binary-encounter-Bethe (BEB) theory on Hartree-Fock orbitals with an ωB97M-V threshold predicts that gaseous Fe(NO)2 (name: dinitrosyliron) (remark: not checked against measurements; its ionization threshold is unsure; Hartree-Fock's electronic state may differ from DFT's; spin-contaminated) has a total electron ionization cross section at 10 eV of 0.0462 Å², a total electron ionization cross section at 12 eV of 0.297 Å², a total electron ionization cross section at 15 eV of 0.865 Å², a total electron ionization cross section at 20 eV of 2.10 Å², a total electron ionization cross section at 30 eV of 4.55 Å² and a total electron ionization cross section at 50 eV of 7.06 Å². DFT (r2SCAN) predicts that Si at the Mo/TaN coincidence phase boundary, (110) plane of Mo against the Ta-terminated (0001) plane of WC-type TaN (substituting on the most compressed Mo site, one solute atom per 1.05 nm², matched at 15:14 surface cells, rotated by 0.4°, TaN strained by 1.4% and -0.7%) (remark: not checked against measurements; an idealized interface, with no sites tried inside the TaN) has an impurity segregation energy with respect to the substitutional position in bulk Mo (negative = attractive) of 0.09 eV. r2SCAN+rVV10//rev-vdW-DF2 predicts that the decomposition of adsorbed BN to B and N adatoms over nickel-terminated delta-Ni2Si(100) (lattice constants ordered b < a < c) (remark: not checked against measurements) has a reaction energy at infinite separation of the adsorbed species of 1.15 eV. harmonic transition-state theory on rev-vdW-DF2 gives the reaction Ru(tmm)* → Ru* + tmm* on Al-terminated RuAl(100) (tmm: trimethylenemethane) (remark: this method missed its lab check on barriers) a log10(k_1/s⁻¹), forward step, T = 200 °C of -5.1, a log10(k_1/s⁻¹), forward step, T = 300 °C of -2.2, a log10(k_1/s⁻¹), forward step, T = 400 °C of -0.1 and a log10 of the backward rate constant in site⁻¹ s⁻¹ at 300 °C and unit coverages of -0.7. hybrid DFT (HSE06) predicts that Pt2Sn3 (P63/mmc) (r2SCAN structure) has a product of bulk resistivity and electron mean free path for current along a, with constant mean free path of 11.9 ×10⁻¹⁶ Ω m², a c-axis ρ₀λ figure of merit in the constant-mean-free-path approximation of 29.5 ×10⁻¹⁶ Ω m² and a ρ_0λ from the directionally averaged conductivity in the constant-mean-free-path approximation of 14.9 ×10⁻¹⁶ Ω m². DFT (r2SCAN) predicts that S_Al at the Σ3 (112)[1-10] STGB in CsCl-type RhAl (most stable site, one solute atom per 0.87 nm²) has a distance from the S solute to the nearest Rh atom of 2.31 Å, a distance from the S solute to the nearest Al atom of 2.49 Å, a Bader charge on the S solute atom of -0.76 e and a Voronoi volume of the S solute of 14.0 Å3. DFT (r2SCAN) predicts that Sb substituting for Si at the (112)[1-10] symmetric tilt grain boundary in C11b MoSi2 (substituting for Si on the boundary plane, one solute atom per 0.82 nm²) (remark: not checked against measurements; the solute relaxes over 1 Å off that site) has a segregation energy relative to a substitutional site in bulk MoSi2 (negative = favorable segregation) of -0.90 eV. rev-vdW-DF2 predicts that an ordered monolayer of the amine C18H39N (R-NH2 → RNH2*, R = octadecyl) on clean Cu(111) (4.55 molecules per nm², 1 per cell) (remark: this kind of calculation missed its lab check; such tilts were far too large) has a chain tilt angle from the surface normal of 38 degrees. r2SCAN ΔSCF predicts that the mean line of the regular Ta atoms inside the electrode in a stack of TaC(001)/m-HfO2(001)/TaC(001) stack (remark: one small model of the interface) has a shift in Ta 4f core-electron binding energy (CEBE) on going from TaF5 gas (vacuum-level zero) to the solid (Fermi-level zero) of -11.98 eV. rev-vdW-DF2//r2SCAN+rVV10 predicts that the reaction N-H* + Zr(NMe2)4 → N-Zr(NMe2)3* + HNMe2 (Zr(NMe2)4 = tetrakis(dimethylamido)zirconium) on amorphous Si3N4 with 4.3 NH2 and 4.3 NH per 100 Å² of surface (1.16 nm² cell) (remark: r2SCAN+rVV10 missed its lab check on barriers; crowded by its periodic images; its edge-sharing tetrahedra may be unusually reactive; one patch of a glass that a learned potential made; the slab has a lower form) has a ΔE‡ (from the adsorbed state) of 0.31 eV and an E_TS relative to the separated reactants of -0.68 eV. r2SCAN+rVV10 gives Si(110) terminated with 1 ML H (one per top Si atom) and loaded with 0.8 HF/nm² (1.25 nm² cell) (remark: a rebuilt layer, which a real surface needn't reach; this method missed its lab check on level shifts) a modification-induced vacuum level shift, measured against the potential deep inside the slab of 0.31 eV. ωB97X-D3(BJ) gives gaseous WCl(OH)⁺ (quartet, cation of: chloro(hydroxo)tungsten) a net Hirshfeld charge on the W atom of 0.89 e, a net Hirshfeld charge on the Cl atom of 0.05 e, a q_Hirshfeld(OH) of 0.06 e, a Hirshfeld spin density on W of 2.97, a Hirshfeld spin density on Cl of 0.02 and a Hirshfeld spin on the coordinated OH group of 0.01. r2SCAN+rVV10//rev-vdW-DF2 predicts that Mo(HI)NI3* on the Mo/N-terminated β-Mo2N(001) surface (remark: the same calculation in rev-vdW-DF2 missed its lab check; a bond is so stretched that an adsorbate may be little more than its pieces; close to its periodic image, so may depend on the cell's size; some starts fell apart, so it may be short-lived) has a formation energy (reference phases: Mo(s), HI(g), NH3(g), H2(g)) of -6.15 eV. r2SCAN+rVV10 predicts that a surface O atom (bonded to H and Si; donating an H bond to O; 0.8 Å below the adsorbate-free surface's top heavy atom) beside reacted tBuCOOH (split into C5H9O2 (on Si) and H (on O)) on dried a-SiO2 slab with a free OH coverage of 1.4 nm⁻² and strained Si exposed at the surface (coverage 0.69 per nm²) (remark: one small patch, and a learned potential made the glass; the surface is metastable, as it has a lower form; other products may be lower) has an O–H bond length of 0.97 Å, an O–Si bond length of 1.61 Å and a H···O hydrogen-bond length (as donor) of 2.01 Å. hybrid DFT (HSE06) gives a C dangling bond (backed by three Si, a C adatom over a second-layer C) with N in place of the C near the interface of SiO2 on the polar faces of 4H-SiC (0.4 Å into the amorphous SiO2 from interface 1, the Si face, (0001), of 4H-SiC against SiO2) (remark: one site in one model) a net magnetic moment (spin only) in charge state -2 of 0.00 μ_B, a minimum bond length at the N atom (N–Si bond), charge state -2 of 1.788 Å and an IAO charge on the nitrogen atom (q = -2) of -1.05 e. B2GP-PLYP-D3(BJ)//ωB97X-D3(BJ) gives the gas-phase dissociative ionization e⁻ + W(NtBu)2(NMe2) → W(NtBu)2 + NMe2⁺ + 2 e⁻ (remark: not checked against measurements; a ground state's spin is unsure; the ion is taken intact, though it has a lower isomer) a thermodynamic threshold (T = 0 K) of 12.82 eV. PBEsol ΔSCF on r2SCAN+rVV10 geometries gives a Cl atom (in Cl3Si; bonded to Si; Cl-Si 2.04 Å) of reacted SiCl4 (split into Cl3Si (on F) and Cl (on Al)) on AlN(0001) surface with three F atoms per four surface Al atoms (coverage 1.00 per nm²) (remark: not checked against measurements; the slab has an unscreened polarization field; other products may be lower) a chemical shift ΔE_b of the chlorine 2p3/2 binding energy relative to chlorine bonded to silicon in SiCl4 vapour of 0.31 eV. CCSD(T)//ωB97X-D3(BJ) predicts that cleavage of the TaOI–O bond in gas-phase TaO2I (remark: not checked against measurements; a ground state's spin is unsure) has a bond dissociation energy (BDE) at 0 K of 7.08 eV. PBE0-D3(BJ)//ωB97X-D3(BJ) predicts that the gas-phase dissociation TeEt2 → TeEt + C2H5 (remark: not checked against measurements) has a bond dissociation energy (BDE) at 0 K of 2.10 eV. r2SCAN on r2SCAN+rVV10 geometries gives the reaction Si-O + HCl → Si-Cl + H-O of one molecule with one Si-O bond in amorphous organosilica (SiCOH) with a quarter of its siloxane linkages replaced by Si-CH2-Si (represented by Si32C16O48H32) (lowest found in a search over such bonds) (remark: the same calculation in r2SCAN+rVV10 missed its lab check on reaction energies; the glass is a bond-switching model) an E(product) − E(empty glass) − E(free molecule) of 0.27 eV. r2SCAN on HSE06 geometries predicts that C on O's site in hexagonal La2O3 (P-3m1) (charge -1, spin 1/2, on the O site with 6 La at a mean 2.73 Å, about D3d symmetry, nucleus: O with 4 La at 2.35 to 2.43 Å, 5.07 Å from the atom with the most spin, mean of 6 alike) (remark: in a test radical the isotropic part was over 25% off the all-electron value) has a ¹⁷O A_iso of -3.26 MHz and an electron–nuclear dipolar coupling constant T for ¹⁷O (A∥ = A_iso + 2T) of -0.99 MHz. ωB97M-V/SMD//B3LYP-D4 gives the aqueous reaction H2O + GeH(GeH3)3 → H2 + Ge(OH)(GeH3)3 (undissociated molecules at 1 mol/L in pure water, no explicit solvent) (remark: checked against only a few measurements) a Gibbs free energy of reaction at 25 °C of 9.2 kJ mol⁻¹ and an electronic energy of reaction of 23.7 kJ mol⁻¹. r2SCAN on r2SCAN+rVV10 geometries predicts that an N atom (in C8H24N4Ta; bonded to 2 C and Ta; N-C 1.44 to 1.46 Å, N-Ta 2.04 Å) of reacted Ta(NMe2)5 (split into C8H24N4Ta (on Si and Ti) and C2H6N (on Ti)) on clean C54-TiSi2(001) slab (coverage 0.64 per nm²) (remark: the thin slab distorts; the surface is metastable, as it has a lower form; other products may be lower) has a ground-state Bader charge of N of -1.21 e, a q_Bader(N) with the core hole (hole charge included) of -1.16 e and a number of electrons gained by the adsorbate on core-hole formation from Bader analysis, which overestimates the charge transfer of 0.73. r2SCAN+rVV10 predicts that a surface Mo atom (bonded to O and 10 Mo, and to O and C of the adsorbate; 1.2 Å below the adsorbate-free surface's top heavy atom; one of 2 alike) beside intact adsorbed CoCp(CO)2 on Mo(110)-(2×1) with 0.5 ML of O in threefold hollow sites (coverage 0.89 per nm²) has a Mo–O bond length of 2.07 Å, a Mo-Mo bond length (min) of 2.63 Å, a max. Mo-Mo bond distance of 3.32 Å, a bond length between surface Mo and adsorbate O of 2.15 Å and a bond length between surface Mo and adsorbate C of 2.27 Å.